DFT results

- W-for-Al substitution at the Σ5 (210)[001] symmetric tilt grain boundary in RuAl of CsCl type, 1 solute atom per 1.19 nm²: DFT (PBEsol) (remark: not checked against measurements) minimum segregation energy over all sites, relative to a substitutional site in bulk RuAl (negative if bound) 0.07 eV